First-principles data

1. orthorhombic Sr<sub>2</sub>PbO<sub>4</sub> (No. 55), neutral Pb<sub>Sr</sub>, relative to the pure elements, supercell of 28 atoms: SevenNet-l3i5 (machine-learned potential) ΔE<sub>f</sub> 3.82 eV
2. InSb-I, neutral V<sub>Sb</sub>, In-rich limit, 32-atom supercell: DFT (PBE) ΔE<sub>f</sub> 1.93 eV
3. hexagonal TaSe<sub>2</sub> (No. 194), neutral O<sub>i</sub>, Se-rich limit, 24-atom supercell: MACE-MPA-0 (machine-learned potential) (remark: doubtful: it includes the strain energy of another functional's geometry) ΔE<sub>f</sub> -0.89 eV
4. CuAu-I ordered In<sub>0.5</sub>Ga<sub>0.5</sub>As, neutral V<sub>Ga</sub>, relative to the pure elements, supercell of 32 atoms: DFT-LDA ΔE<sub>f</sub> 3.26 eV
5. rhombohedral ordered AlAs<sub>0.5</sub>Sb<sub>0.5</sub> (No. 160), neutral V<sub>Al</sub> (next to 1 As and 3 Sb), relative to the pure elements, supercell of 28 atoms: DFT (PBE) (remark: doubtful) ΔE<sub>f</sub> 2.26 eV
6. orthorhombic ordered AlTa<sub>0.5</sub>Nb<sub>0.5</sub>O<sub>4</sub> (No. 30), neutral V<sub>Ta</sub>, relative to the pure elements, supercell of 48 atoms: r2SCAN meta-GGA ΔE<sub>f</sub> 18.33 eV
7. NiSb2 (Pnnm), neutral Ni vacancy, 24-atom cell, Ni-rich: r2SCAN meta-GGA ΔE<sub>f</sub> 1.82 eV
8. tetragonal KNi<sub>2</sub>Se<sub>2</sub> (No. 139), neutral V<sub>Ni</sub>, relative to the pure elements, supercell of 25 atoms: AM05 (remark: doubtful: it includes the strain energy of another functional's geometry) ΔE<sub>f</sub> 0.36 eV
9. Nb2C (P-3m1), neutral C vacancy, 27-atom cell, C-rich: DFT (PBE) ΔE<sub>f</sub> 2.74 eV
10. MoS<sub>2</sub>, neutral S<sub>Mo</sub> in a sheet, 36-atom supercell at +1.5% equibiaxial in-plane strain, sulfur-rich environment: PET-OMat-S (machine-learned potential) ΔE<sub>f</sub> 3.48 eV
11. antiperovskite Na<sub>3</sub>OCl, neutral V<sub>O</sub>, relative to the pure elements, supercell of 35 atoms: MACE-MPA-0+D3(BJ) (machine-learned potential) ΔE<sub>f</sub> 5.63 eV
12. tetragonal NbW<sub>4</sub> (No. 139), neutral V<sub>W</sub> (next to 4 Nb and 4 W), Nb-rich limit, 25-atom supercell: PET-OMAD-S (machine-learned potential) ΔE<sub>f</sub> 3.31 eV